DFT results

According to DFT (r2SCAN), a Ga atom (bonded to 4 O; 2.83 Å from the defect) at interstitial H (charge -1; as a hydroxyl; nearest metals In at 2.7 Å, In at 2.8 Å, In at 2.8 Å, Ga at 2.8 Å and Ga at 2.9 Å) in a-InGaZnO4 at a low density of 4.75 g/cm³ (remark: such values missed their lab check; a learned potential made the glass; it may ionize in a larger cell; metals trap two of the electrons, and in HSE06 such forms are almost never as stable as charge +1; includes a lasting rearrangement of the glass; the sign means little, as η is near 1) has a gallium-71 quadrupolar coupling C_Q of 16.9 MHz and an EFG asymmetry parameter η of 0.97.